First-principles data

Q: What does r2SCAN give for orthorhombic Ti3Rh5 [Cmmm]?
A: The absorption of a small sphere in water (400 to 700 nm) is 7.4 μm²/μm³ and the absorption of a small sphere in water (700 to 1350 nm) is 3.5 μm²/μm³.

Q: What does r2SCAN give for monoclinic Mg7Al22O40 [Cm]?
A: The bulk modulus is 203 GPa.